Simulation summary

We ran transition-state theory on rev-vdW-DF2//r2SCAN+rVV10 (no better than guessing on published processes) on the initial uptake of methoxo(methyl)bis(methylcyclopentadienyl)hafnium after the inhibitor butanethiol (100 Pa; a full layer wherever it stays) on bare Cu(111) versus amorphous SiO2 with 4.1 OH per nm² (precursor at 10 Pa) (remark: this method missed its lab check on sticking probabilities; first steps on ideal surfaces, not a film's selectivity; one patch of a glass that a learned potential made; the limits are for a further step that takes 1 s or no time; the reference surface relaxed to a lower form; the slab has a lower form; this approach missed its lab check on selectivity; uptake on Cu(111) is rough) and found that its log10 uptake-rate ratio, Cu(111) over SiO<sub>2</sub>, at 150 °C (lower bound) is -44.2, its log10 uptake-rate ratio, Cu(111) over SiO<sub>2</sub>, at 250 °C (lower bound) is -38.5, its upper bound on log10 of the uptake-rate ratio, Cu(111) to SiO<sub>2</sub>, at 150 °C is -28.6 and its upper bound on log10 of the uptake-rate ratio, Cu(111) to SiO<sub>2</sub>, at 250 °C is -23.6.